DFT results

Task: estimate the GGA-PBEsol result for YC2 (space group C2/c).
Answer: density ρ 4.605 g cm⁻³, average nearest-neighbour interatomic distance 1.657 Å, lattice parameter a 6.216 Å, cell length b 4.060 Å, length of lattice vector c 6.673 Å and lattice angle β of the conventional cell 104.7 degrees
Experiment gives YC2 (CaC2 type, I4/mmm) a density of 4.528 g/cm³.

Q: What does vdW-DF2 give for Rb<sub>2</sub>CsNbO<sub>4</sub> (space group Ama2) (remark: doubtful: it includes the strain energy of another functional's geometry)?
A: The enthalpy of formation is -2.47 eV per atom.

Q: What does HSE give for K3TaSeTe3 (space group R3m)?
A: The computed band gap is 2.06 eV.

Task: estimate the MS1 result for Ti3VO8 (space group Pm).
Answer: total magnetic moment per atom 0.08 μB/atom

Task: estimate the BEEF-vdW result for NbCo (space group P2/m).
Answer: reflectance (589 nm) 61.79 %, real refractive index (589 nm) 3.537, Im(ñ) at 589 nm 4.056, real refractive index (193 nm) 0.850 and Im(ñ) at 193 nm 2.543

Task: estimate the BEEF-vdW result for C<sub>16</sub>H<sub>28</sub>N<sub>2</sub>S<sub>2</sub>Zn (space group C2).
Answer: volume 10.3 Å3/atom

Task: estimate the r²SCAN result for LiLu<sub>2</sub>RuO<sub>6</sub> (space group C2/m).
Answer: hole eff. mass (directional harmonic avg.) 1.839 m₀ and largest local spin magnetic moment μ<sub>spin</sub> 2.068 μB

Task: estimate the MACE-MPA-0 (machine-learned potential) result for Cu<sub>2</sub>CdGeSe<sub>2</sub>Te<sub>2</sub> (space group C2).
Answer: min. optical phonon freq. at Γ (imag. as negative) 45.47 cm-1

Task: estimate the GGA-PBEsol result for IrNi<sub>5</sub> (space group P-62m) (at p = 8 GPa).
Answer: total magnetic moment per atom 0.61 μB/atom

Q: What does MACE-MPA-0 (machine-learned potential) give for Ba<sub>3</sub>ZnO<sub>4</sub> (space group R-3c)?
A: The c<sub>44</sub> is 31.30 GPa, the VRH Poisson's ratio is 0.298, the longitudinal wave velocity of the polycrystalline aggregate is 4.370 km s⁻¹, the transverse acoustic velocity v<sub>T</sub> in polycrystalline form is 2.344 km s⁻¹ and the Debye temperature from elastic constants is 289.8 K.

Q: What does r²SCAN give for pyrite PtN<sub>2</sub> (under uniaxial strain of +1.5% in the [001] direction)?
A: The total energy per atom referenced to zero strain is 4.641 meV/atom and the σ (uniaxial, tension positive) is 10.39 GPa.

Task: estimate the r²SCAN result for In<sub>6</sub>N<sub>4</sub>PAs (space group P3m1).
Answer: c<sub>44</sub> 32.38 GPa, VRH Poisson's ratio 0.330, H<sub>V</sub> (empirical estimate) 5.665 GPa, longitudinal wave velocity of the polycrystalline aggregate 4.876 km s⁻¹, transverse acoustic velocity v<sub>T</sub> in polycrystalline form 2.457 km s⁻¹ and Debye temperature from elastic constants 307.7 K

Task: estimate the PET-OMAD-S (machine-learned potential) result for Cs<sub>2</sub>GeClBr<sub>3</sub> (space group Immm).
Answer: modulus of rigidity (Hill average) 8.20 GPa, modulus of elasticity (Hill average) 21.38 GPa, VRH Poisson's ratio 0.303, longitudinal wave velocity of the polycrystalline aggregate 2.682 km s⁻¹, transverse acoustic velocity v<sub>T</sub> in polycrystalline form 1.425 km s⁻¹ and Debye temperature from elastic constants 143.5 K

Task: estimate the vdW-DF-C09 result for Ba<sub>2</sub>Rh<sub>2</sub>Zn (space group R-3m) (+1.6% (10-10) biaxial strain, out-of-plane dimension fixed).
Answer: density of electronic states g(E) within roughly 0.2 eV on either side of the Fermi level 0.952 states/eV per atom

Task: estimate the DFT-LDA result for InGa<sub>7</sub>Se<sub>7</sub>S (space group P3m1).
Answer: electron band mass 0.11 m₀

Task: estimate the MACE-MPA-0 (machine-learned potential) result for Fe<sub>4</sub>CoPb<sub>2</sub> (space group R-3m).
Answer: enthalpy of formation 0.42 eV per atom

Task: estimate the r²SCAN result for BaAl2NbO6 (space group I-42m).
Answer: lattice parameter a 5.246 Å, length of lattice vector c 7.680 Å, density ρ 5.973 g cm⁻³, average nearest-neighbour interatomic distance 2.017 Å, minimum distance from O to its nearest neighbors 1.920 Å and maximum distance from O to its first-shell neighbors 2.092 Å

Task: estimate the PET-MAD-S 1.6 (machine-learned potential) result for Zr<sub>2</sub>Ti<sub>2</sub>Si<sub>3</sub>GeTe<sub>4</sub> (space group Pm) (remark: doubtful: it relaxed to a cell whose proportions differ from the given one's by over 8%).
Answer: volume 22.0 Å3/atom

Q: What does GGA-PBEsol give for BaSr<sub>3</sub>Zr<sub>4</sub>O<sub>12</sub> (space group P-42m) (+1% (001) biaxial strain, out-of-plane dimension fixed) (remark: doubtful)?
A: The hole eff. mass (directional harmonic avg.) is 3.018 m₀.

Q: What does r²SCAN give for HfZr<sub>3</sub>S<sub>6</sub>Se<sub>2</sub> (space group R-3m)?
A: The enthalpy of formation is -1.75 eV per atom.

Task: estimate the BEEF-vdW result for BaSr3O3 (space group Imm2) (+1% biaxial strain in the (001) plane).
Answer: hole eff. mass (directional harmonic avg.) 0.561 m₀

Task: estimate the r²SCAN result for MgTiAg4 (space group Cmmm) (+1.5% uniaxial strain along [100], other dimensions held).
Answer: density of electronic states g(E) within roughly 0.2 eV on either side of the Fermi level 0.458 states/eV per atom, total energy per atom referenced to zero strain 2.419 meV/atom and σ (uniaxial, tension positive) 2.833 GPa

Task: estimate the r²SCAN result for AlYCu<sub>2</sub> (space group Fm-3m) (at the lattice parameters of AlYAg<sub>2</sub>).
Answer: computed band gap 0.00 eV

Q: What does mBJ give for reidite (ZrSiO<sub>4</sub>) (space group I4<sub>1</sub>/a)?
A: The hole eff. mass (directional harmonic avg.) is 1.800 m₀.